DFT results

Formula, Symmetry, Case, Method, Result, experiment
HfPtCuIn, "F-43m, No. 216", -, r²SCAN, C44 79.83 GPa; Poisson's ratio (Hill) 0.384, -
vacancy-ordered double perovskite Cs2ZrBr6, -, -, r²SCAN, ΔHf -2.05 eV/atom, formation enthalpy = -1665 kJ/mol (298 K)
kotulskite (PdTe), P63/mmc, "+1% biaxial strain in the (0001) plane, other dimensions held", HSE06, "near-Fermi-level density of states (DOS, window half-width ≈ 0.2 eV) 0.401 states/eV per atom; Fermi-surface average of vF 6.800 10⁵ m/s; strain energy 3.359 meV atom⁻¹; average in-plane normal stress (+ tensile, − compressive) 2.439 GPa", -
C11b FeAl2, -, -, PET-OMAD-S (machine-learned potential), average volume per atom 12.4 Å³ per atom, -